Calculated properties

MgCdZn2S4 (Amm2) by r²SCAN -> frequency of the lowest Γ-point optical mode (negative values denote imaginary frequencies) 55.19 cm^-1, mean electronic dielectric constant ε∞ 4.995, mean long-wavelength refractive index 2.235
tetragonal Be2SnSiAs4 (I-4), +1.6% biaxial strain in the (110) plane by HSE -> frequency of the lowest Γ-point optical mode (negative values denote imaginary frequencies) 102.4 cm^-1
tetragonal CsMg4PAs2 (P4/mmm) by GGA-PBEsol -> frequency of the lowest Γ-point optical mode (negative values denote imaginary frequencies) 42.25 cm^-1
monoclinic In2Ga2AsSbP2 (Pm), at 0.5 GPa by r²SCAN -> frequency of the lowest Γ-point optical mode (negative values denote imaginary frequencies) 47.63 cm^-1
Sn3Si5GeC3 (Cm), -3% biaxial strain in the (001) plane by PET-OMAD-S (machine-learned potential) -> frequency of the lowest Γ-point optical mode (negative values denote imaginary frequencies) 96.07 cm^-1
hexagonal zirconium nitride (ZrN) (P-62m), -1.2% biaxial strain in the (0001) plane by HSE -> frequency of the lowest Γ-point optical mode (negative values denote imaginary frequencies) 144.8 cm^-1
rhombohedral Ge4SSeTe2 (R3m), at 6 GPa by GGA-PBEsol -> frequency of the lowest Γ-point optical mode (negative values denote imaginary frequencies) -39.31 cm^-1
tetragonal zinc thallium tin arsenide (ZnTl2SnAs4) (I-42m) by r²SCAN -> frequency of the lowest Γ-point optical mode (negative values denote imaginary frequencies) 41.11 cm^-1
Ag2In2SeS3 (C2), +1.5% biaxial strain in the (001) plane, other dimensions held by HSE -> frequency of the lowest Γ-point optical mode (negative values denote imaginary frequencies) 38.32 cm^-1
tetragonal Zn2SnSiN4 (I-4), +2% biaxial strain in the (001) plane, other dimensions held by r2SCAN+D3(BJ) -> frequency of the lowest Γ-point optical mode (negative values denote imaginary frequencies) 160.1 cm^-1, mean electronic dielectric constant ε∞ 5.806, mean long-wavelength refractive index 2.410
tetragonal Mg-Y-Ag compound MgY2Ag (P4/mmm) by HSE -> frequency of the lowest Γ-point optical mode (negative values denote imaginary frequencies) 88.80 cm^-1
cubic Sc-Pt-Co-In compound ScPtCoIn (F-43m) by HSE -> frequency of the lowest Γ-point optical mode (negative values denote imaginary frequencies) 121.1 cm^-1